Computed values

AlTl<sub>2</sub>NaF<sub>6</sub> (Fm-3m)
functional: PET-MAD-S 1.6 (machine-learned potential)
remark: without LO-TO splitting
highest zone-center phonon frequency: 551 cm⁻¹

ScRbTe<sub>2</sub> (P6<sub>3</sub>/mmc)
functional: PBEsol
remark: without LO-TO splitting
highest zone-center phonon frequency: 243 cm⁻¹

SrNaAs (F-43m)
functional: MACE-MPA-0 (machine-learned potential)
remark: without LO-TO splitting
highest zone-center phonon frequency: 160 cm⁻¹

InGa3 (I4/mmm)
functional: PBEsol
remark: without LO-TO splitting
highest zone-center phonon frequency: 151 cm⁻¹

ZnCd<sub>3</sub>S<sub>3</sub>Te (P3m1)
functional: PET-OMAD-S+D3(BJ) (machine-learned potential)
remark: without LO-TO splitting
highest zone-center phonon frequency: 330 cm⁻¹

Ni<sub>2</sub>PtFe (I4/mmm)
functional: PBEsol
remark: without LO-TO splitting
highest zone-center phonon frequency: 242 cm⁻¹

ZnCo<sub>3</sub> (P4/mmm)
functional: PET-OMat-S (machine-learned potential)
remark: without LO-TO splitting
highest zone-center phonon frequency: 267 cm⁻¹

NiTiSc (P-62m)
functional: SevenNet-0 (machine-learned potential)
remark: without LO-TO splitting
highest zone-center phonon frequency: 228 cm⁻¹